First-principles data

## rhombohedral B2 Co1 O6 Tl1 (R-3), substitutional manganese on the cobalt site, 1 in every 4 substituted
LDA+U results
remark: doubtful: the cells may be in different spin or electronic states, so their differences needn't come from the stated change
total spin magnetic moment of the cell: 14 Bohr magnetons
max. atomic spin moment m_s: 3.027 Bohr magnetons

## orthorhombic Cd5 Hg3 Se2 Te6 (Pmm2), substitutional antimony on the tellurium site (site 2 of 4), 1 in every 12 substituted
DFT (PBEsol) results
remark: doubtful
total spin magnetic moment of the cell: 0.323 Bohr magnetons
max. atomic spin moment m_s: 0.050 Bohr magnetons

## 2H-BaNiO3 (P63/mmc), substitutional lutetium on the barium site, 1 in every 6 substituted
DFT (PBEsol) results
total spin magnetic moment of the cell: 1 Bohr magnetons
max. atomic spin moment m_s: 0.669 Bohr magnetons

## rhombohedral Ca3 Gd4 O9 (R3), substitutional yttrium on the calcium site (site 2 of 3), 1 in every 6 substituted
DFT (PBEsol) results
total spin magnetic moment of the cell: 55.03 Bohr magnetons
max. atomic spin moment m_s: 6.819 Bohr magnetons

## α-CuGaO2, substitutional manganese on the copper site, x_Mn = 7.69%
DFT (LDA) results
total spin magnetic moment of the cell: 4.077 Bohr magnetons
max. atomic spin moment m_s: 4.138 Bohr magnetons

## SiO2 (Ama2), N substituting for O (site 3 of 3), 1 in 24
DFT (PBEsol) results
total spin magnetic moment of the cell: 1 Bohr magnetons
max. atomic spin moment m_s: 0.567 Bohr magnetons

## monoclinic F5 Ni1 Sc1 (C2/c), neutral helium at an interstitial site, supercell of 28 atoms
DFT (r2SCAN) results
remark: not the ground state
total spin magnetic moment of the cell: 8 Bohr magnetons
max. atomic spin moment m_s: 1.763 Bohr magnetons

## tetragonal Hg2 Mg1 Se5 Zn2 (I-4m2), substitutional copper on the zinc site, 1 in every 10 substituted
DFT (r2SCAN) results
total spin magnetic moment of the cell: 0.984 Bohr magnetons
max. atomic spin moment m_s: 0.306 Bohr magnetons

## cubic F6 Fr2 Lu1 Rb1 (Fm-3m), substitutional oxygen on the fluorine site, 1 in every 18 substituted
r2SCAN+D3(BJ)-ATM results
total spin magnetic moment of the cell: 1 Bohr magnetons
max. atomic spin moment m_s: 0.869 Bohr magnetons

## brownmillerite Ca2Al2O5, substitutional yttrium on the calcium site, 1 in every 8 substituted
DFT (PBEsol) results
total spin magnetic moment of the cell: 1 Bohr magnetons

## Cs3RhF6 (R-3), neutral Rh interstitial, 30-atom cell
DFT (PBEsol) results
total spin magnetic moment of the cell: 1.001 Bohr magnetons
max. atomic spin moment m_s: 0.858 Bohr magnetons

## cubic O7 V2 Zr1 (Pa-3), substitutional yttrium on the zirconium site, 1 in every 4 substituted
LDA+U results
total spin magnetic moment of the cell: 0.995 Bohr magnetons
max. atomic spin moment m_s: 0.057 Bohr magnetons

## antifluorite Mg2Si, substitutional sulfur on the silicon site, 1 in every 16 substituted
SCAN results
remark: doubtful
total spin magnetic moment of the cell: 0.336 Bohr magnetons
max. atomic spin moment m_s: 0.003 Bohr magnetons

## S6 Ti1 Zr2, neutral sulfur vacancy defect (next to 1 Ti and 2 Zr) in a sheet, supercell of 27 atoms
HISS results
total spin magnetic moment of the cell: 2 Bohr magnetons
max. atomic spin moment m_s: 0.813 Bohr magnetons

## orthorhombic O5 Ta1 V1 (Pnma), substitutional chromium on the vanadium site, 1 in every 4 substituted
r2SCAN+rVV10 results
total spin magnetic moment of the cell: 1 Bohr magnetons
max. atomic spin moment m_s: 0.768 Bohr magnetons

## tetragonal Ag1 Ga1 Te2 (I-42d), substitutional hafnium on the silver site, 1 in every 8 substituted
DFT (PBEsol) results
remark: doubtful
total spin magnetic moment of the cell: 1.014 Bohr magnetons
max. atomic spin moment m_s: 0.328 Bohr magnetons

## tetragonal Cr1 Ni7 (P4/mmm), neutral nickel vacancy defect (site 3 of 3), supercell of 32 atoms
DFT (r2SCAN) results
remark: doubtful
total spin magnetic moment of the cell: 27.02 Bohr magnetons

## trigonal Cd3 Hg3 S4 Se2 (P3m1), substitutional phosphorus on the selenium site (next to 4 Cd), 1 in every 6 substituted
DFT (r2SCAN) results
remark: doubtful: the moment doesn't fit the electron count, so bands are partly filled on this k-mesh
total spin magnetic moment of the cell: 0.503 Bohr magnetons
max. atomic spin moment m_s: 0.067 Bohr magnetons

## 4H-SiC, substitutional lithium on the silicon site (site 1 of 2), 1 in every 16 substituted
DFT (PBEsol) results
remark: doubtful: the moment doesn't fit the electron count, so bands are partly filled on this k-mesh
total spin magnetic moment of the cell: 1.436 Bohr magnetons
max. atomic spin moment m_s: 0.151 Bohr magnetons

## trigonal Ba1 Cl6 In1 Li1 (P312), substitutional selenium on the chlorine site, x_Se = 5.56%
DFT (r2SCAN) results
total spin magnetic moment of the cell: 1 Bohr magnetons
max. atomic spin moment m_s: 0.650 Bohr magnetons

## sulphotsumoite (Bi3Te2S), substitutional tantalum on the bismuth site (next to 3 Bi), 1 in every 18 substituted
r2SCAN+D3(BJ) results
remark: doubtful
total spin magnetic moment of the cell: 0.222 Bohr magnetons
max. atomic spin moment m_s: 0.120 Bohr magnetons

## chalcopyrite MgSiAs2, substitutional cobalt on the silicon site, 1 in every 10 substituted
N12 results
total spin magnetic moment of the cell: 1 Bohr magnetons
max. atomic spin moment m_s: 0.641 Bohr magnetons

## CsRbAg2HfSe4 (P2), neutral Hf-on-Ag antisite (site 2 of 2), 36-atom cell
DFT (PBEsol) results
remark: doubtful: the moment doesn't fit the electron count, so bands are partly filled on this k-mesh
total spin magnetic moment of the cell: 0.807 Bohr magnetons
max. atomic spin moment m_s: 0.172 Bohr magnetons

## orthorhombic O4 Sr2 Zr1 (Pbam), substitutional phosphorus on the oxygen site (5-fold site), 1 in every 16 substituted
AK13 results
total spin magnetic moment of the cell: 1.006 Bohr magnetons
max. atomic spin moment m_s: 0.387 Bohr magnetons

## rhombohedral Cl2 Fr1 K1 (R-3m), substitutional barium on the potassium site, 1 in every 7 substituted
DD-RSH-CAM results
remark: doubtful
total spin magnetic moment of the cell: 1 Bohr magnetons

## ilmenite-type ZnSnO3 (R-3), substitutional cobalt on the zinc site, 1 in every 8 substituted
DFT (r2SCAN) results
total spin magnetic moment of the cell: 3 Bohr magnetons
max. atomic spin moment m_s: 2.633 Bohr magnetons

## monoclinic S4 Se4 Sn3 V1 (P2/m), substitutional tellurium on the sulfur site (next to 3 Sn), 1 in every 8 substituted
HSE06+D3(BJ) results
total spin magnetic moment of the cell: 2.017 Bohr magnetons
max. atomic spin moment m_s: 1.541 Bohr magnetons

## tetragonal Cs2 F4 V1 (I4/mmm), substitutional chlorine on the fluorine site (next to 1 V), 1 in every 20 substituted
r2SCAN+rVV10 results
remark: not the ground state
total spin magnetic moment of the cell: 15 Bohr magnetons
max. atomic spin moment m_s: 2.407 Bohr magnetons

## 4H-SnS2 (P63mc), Cd substituting for Sn, 1 in 18
r2SCAN+rVV10 results
total spin magnetic moment of the cell: 2 Bohr magnetons
max. atomic spin moment m_s: 0.236 Bohr magnetons

## rhombohedral Cs1 S2 Sc1 (R3m), substitutional antimony on the sulfur site (site 2 of 2), 1 in every 14 substituted
DFT (PBEsol) results
total spin magnetic moment of the cell: 1 Bohr magnetons
max. atomic spin moment m_s: 0.343 Bohr magnetons

## tetragonal GeS2 (I-42d), neutral hydrogen at an interstitial site, supercell of 30 atoms
DFT (r2SCAN) results
total spin magnetic moment of the cell: 1 Bohr magnetons
max. atomic spin moment m_s: 0.106 Bohr magnetons

## monoclinic Au2 K1 Rb3 Sb2 (Pm), neutral potassium vacancy defect, supercell of 32 atoms
DD-r2SCANH results
remark: doubtful
total spin magnetic moment of the cell: 1 Bohr magnetons